Calculated properties

KMnTe2 (I-4m2) / r2SCAN / energy of formation -0.74 eV per atom
ScHfZrFe5Co (P-3m1) / r2SCAN / energy of formation -0.24 eV per atom